When tetragonal Zr5WZn2 [I4/mmm, No. 139] (on the lattice of Ti5WZn2) is calculated with MS-B86bl, the density of states within about 0.2 eV of the Fermi energy is 0.802 states/eV per atom.

When trigonal V2MoO6 [P-31m, No. 162] is calculated with r²SCAN, the ρ is 5.366 g/cm3, the avg. NN distance r_NN is 1.955 Å, the cell length a is 4.861 Å, the c-axis length is 4.443 Å and the ⟨d⟩ from the V site to its 6 NNs is 1.954 Å.